Computed values

formula	space group	functional	result
C17H15NO3	P-1	r²SCAN+rVV10 shifted to the HSE06 gap	long-wavelength refractive index 1.84; ε∞ 3.40; index of refraction at 589 nm 1.93; birefringence in the long-wavelength limit 0.296; refractive-index anisotropy at 589 nm 0.363; Abbe coefficient 12
Cd3BeS4 (cadmium beryllium sulfide)	I-42m	r²SCAN	Pugh's ratio B/G 2.76; vl 4.76 km/s; shear sound velocity 2.35 km/s; average elastic wave velocity vm 2.64 km/s; T_Debye 280 K; lower limit of lattice thermal conductivity 0.67 W/(m K)